DFT results

PET-OMat-S (machine-learned potential) predicts that a Hg dopant on a Cd site (Hg_Cd) (next to 4 Te) in trigonal PbCd₂STe₂ [P3m1, trigonal] (1/8 substitution) has an energy of substitution of 0.6 eV.

GGA-PBEsol gives a (101) slab of tetragonal intermetallic Nb₂Rh [I4/mcm, tetragonal] (8.0 Å thin film) a surface energy of 2.6 J/m².

GGA-PBEsol gives neutral O at an interstitial site (Oᵢ) in cubic intermetallic ScPt₇ [Fm-3m, cubic] (32-atom supercell, Pt-rich conditions) a formation enthalpy of 1.0 eV.

HSE gives a (110) slab of monoclinic calcium titanium tin oxide Ca₂Ti₂SnO₈ [C2/m, monoclinic] (15.8 Å thin film) a valence band maximum below the vacuum level of 7.2 eV.

GGA-PBEsol gives monoclinic ordered Mg₀.₅Zn₀.₂₅Hg₀.₂₅S₀.₂₅Se₀.₇₅ [Pm, monoclinic] an average distance from Mg to its 4 nearest neighbors of 2.527 Å and an average distance from Zn to its 4 nearest neighbors of 2.453 Å.

HSE predicts that a (010) slab of monoclinic Al₂Ge₂O₇ [P2₁/c, monoclinic] (9.6 Å thin film) (remark: doubtful: it includes the strain energy of another functional's geometry) has a surface energy of 1.1 J/m².

GGA-PBEsol gives rhombohedral indium chromium aluminum oxide In₂CrAlO₆ [R3, rhombohedral] a V/N of 11 Å³ per atom.

r2SCAN+D3(BJ)-ATM gives a Te dopant on an I site (Te_I) in rhombohedral Ag₃SI [R3, rhombohedral] (1/9 substitution) an energy of substitution of 1.3 eV.

mBEEF predicts that tetragonal silver zinc vanadium oxide AgZnVO₄ [I-4, tetragonal] (remark: doubtful: it includes the strain energy of another functional's geometry) has an E_f of -1.8 eV per atom.

HSE gives Sr substituting for Ba in BaMgAg2In [I-4m2] (1 in 5) an energy of substitution of 0.0 eV.

HSE predicts that a Ge dopant on a Si site (Ge_Si) in high-pressure clinoenstatite (MgSiO₃) [C2/c, monoclinic] (1/12 substitution) has a calculated largest gap near E_F of 6.330 eV and a calculated energy gap between occupied and unoccupied states of 6.330 eV. When undoped MgSiO3 (enstatite, Pbca) is measured, the band gap is 8.8 eV (300 K, normal-incidence specular reflectance).

HSE12 predicts that the (11-20) surface of NiAg2Al5 [R3m] (4.3 Å film) has a net spin moment of 0.1 Bohr magnetons per atom.

r2SCAN+D4 gives O substituting for P in a sheet of P (1 in 48) an energy of substitution of -0.6 eV.

r²SCAN gives a Pb dopant on an Ag site (Pb_Ag) in tetragonal silver iron sulfide AgFeS₂ [I-42d, tetragonal] (1/16 substitution) a unit-cell edge length a of 5.678 Å, a lattice parameter c of 10.42 Å, a ⟨d_NN⟩ (dopant site, 4-fold coordination) of 2.784 Å and a relative variation of the volume per atom of 1.094 %.

vdW-DF2 gives a (001) slab of orthorhombic rhodium zinc boride Rh₆Zn₅B [Immm, orthorhombic] (12.2 Å thin film) (remark: doubtful: it includes the strain energy of another functional's geometry) a surface energy of 0.9 J/m².

r²SCAN gives a neutral vacancy on the Ni sublattice (V_Ni) (next to 8 Al and 4 Ni) in triclinic intermetallic TiPtNi₃Al₅ [P1, triclinic] (supercell size: 30 atoms, reference: pure elements) a formation enthalpy of 1.3 eV.